First-principles data

[r²SCAN] Sc₅Pd₂Au (space group I4/mcm, tetragonal), Hf_Sc (12-fold site), 1 in 20: lattice constant a = 7.256 Å, lattice constant c = 12.25 Å, mean distance from the doped site to its 12 nearest neighbours = 3.130 Å, change in volume per atom = -0.244 %
[GGA-PBEsol] MgSn₂ (space group R32, rhombohedral): lattice constant a = 5.680 Å, lattice constant c = 15.83 Å
[r²SCAN] orthorhombic perovskite LaGaO₃, Hf_La, 1 in 8: lattice constant a = 5.555 Å, lattice constant b = 7.814 Å, lattice constant c = 5.491 Å, mean distance from the doped site to its 8 nearest neighbours = 2.359 Å, change in volume per atom = 0.775 %
[r²SCAN] Hf₄ZnGeC₂ (space group P6̄m2, hexagonal): lattice constant a = 3.277 Å, lattice constant c = 13.83 Å